4H-silicon carbide (No. 186), substitutional Rh on the Si site (Rh(Si)), polytype 4H, site Si_h, q = +1, N_def = 1E20 cm^-3, carrier scattering excluded by HSE06 (partly with r2SCAN force constants) + T-matrix and Boltzmann transport (remark: the same calculation in r2SCAN missed its lab check on dopants that give free carriers; the defect's scattering is probably a little low; from a small supercell, whose images affect the defect strongly) -> 300 K lattice thermal conductivity k⊥c 189 W/m-K, lattice thermal conductivity along the c axis at 300 K 165 W/m-K